Calculated properties

Q: What does DFT-r2SCAN give for Hg2TlKF8 (P2/m)?
A: The density-of-states mass of conduction electrons is 0.62 m0, the N_c at room temperature is 1.2e+19 per cm³, the E_CB2 − E_CB1 is 2.50 eV, the hole effective mass m_h* is 7.8 m0, the m_dh* is 9.5 m0 and the effective density of states in the valence band at room temperature is 7.4e+20 per cm³.

Q: What does r2SCAN+rVV10 give for C28H18N4O4S4 (P-1)?
A: The density-of-states mass of conduction electrons is 2.7 m0, the N_c at room temperature is 1.1e+20 per cm³, the E_CB2 − E_CB1 is 0.27 eV, the hole effective mass m_h* is 9.6 m0, the m_dh* is 6.0 m0 and the effective density of states in the valence band at room temperature is 3.7e+20 per cm³.

Task: estimate the DFT-r2SCAN result for orthorhombic barium hydride.
Answer: density-of-states mass of conduction electrons 1.7 m0, N_c at room temperature 5.5e+19 per cm³, E_CB2 − E_CB1 0.00 eV, hole effective mass m_h* 1.6 m0, m_dh* 2.8 m0 and effective density of states in the valence band at room temperature 1.1e+20 per cm³

Task: estimate the r2SCAN+rVV10 result for TaCs2Cl4F2 (C2/m).
Answer: density-of-states mass of conduction electrons 9.9 m0, N_c at room temperature 7.8e+20 per cm³, energy offset of the next same-spin conduction band 0.01 eV, m_dh* 13 m0 and effective density of states in the valence band at room temperature 1.2e+21 per cm³

Task: estimate the r2SCAN+rVV10 result for Pa2SrSe6 (P-31m).
Answer: density-of-states mass of conduction electrons 9.8 m0, N_c at room temperature 7.7e+20 per cm³, E_CB2 − E_CB1 0.01 eV, hole effective mass m_h* 1.7 m0, m_dh* 3.6 m0 and effective density of states in the valence band at room temperature 1.7e+20 per cm³

Task: estimate the DFT-r2SCAN result for Cs3AcAs2O8 (P-3m1).
Answer: density-of-states mass of conduction electrons 0.41 m0, N_c at room temperature 6.7e+18 per cm³, E_CB2 − E_CB1 1.33 eV, hole effective mass m_h* 7.8 m0, m_dh* 12 m0 and effective density of states in the valence band at room temperature 1.1e+21 per cm³

Task: estimate the DFT-r2SCAN result for Am2BaFr2O7 (I4/mmm).
Answer: density-of-states mass of conduction electrons 20 m0, N_c at room temperature 2.3e+21 per cm³, energy offset of the next same-spin conduction band 0.00 eV, hole effective mass m_h* 4.6 m0, m_dh* 9.6 m0 and effective density of states in the valence band at room temperature 7.4e+20 per cm³

Q: What does r2SCAN+rVV10 give for C10H8CdCl2I2N2 (P21/c)?
A: The density-of-states mass of conduction electrons is 10 m0, the N_c at room temperature is 7.9e+20 per cm³, the E_CB2 − E_CB1 is 0.00 eV, the hole effective mass m_h* is 0.86 m0, the m_dh* is 4.2 m0 and the effective density of states in the valence band at room temperature is 2.1e+20 per cm³.

Q: What does r2SCAN+rVV10 give for In5CuSe8 (C2)?
A: The density-of-states mass of conduction electrons is 0.11 m0, the N_c at room temperature is 9.7e+17 per cm³, the E_CB2 − E_CB1 is 0.91 eV, the hole effective mass m_h* is 0.88 m0, the m_dh* is 1.8 m0 and the effective density of states in the valence band at room temperature is 6e+19 per cm³.

Task: estimate the r2SCAN+rVV10 result for TiCsS2 (Ama2).
Answer: density-of-states mass of conduction electrons 4.1 m0, N_c at room temperature 2.1e+20 per cm³, energy offset of the next same-spin conduction band 0.11 eV, hole effective mass m_h* 8.7 m0, m_dh* 13 m0 and effective density of states in the valence band at room temperature 1.2e+21 per cm³

Q: What does DFT-r2SCAN give for GaAs3O9 (Cc)?
A: The density-of-states mass of conduction electrons is 0.48 m0, the N_c at room temperature is 8.4e+18 per cm³, the E_CB2 − E_CB1 is 1.67 eV, the hole effective mass m_h* is 5.4 m0, the m_dh* is 6.4 m0 and the effective density of states in the valence band at room temperature is 4.1e+20 per cm³.

Task: estimate the DFT-r2SCAN result for Cr2Se3 (R-3c).
Answer: density-of-states mass of conduction electrons 2.7 m0, N_c at room temperature 1.1e+20 per cm³, energy offset of the next same-spin conduction band 0.10 eV, separation between E_c↑ and E_c↓ 0.94 eV, hole effective mass m_h* 0.40 m0 and m_dh* 0.22 m0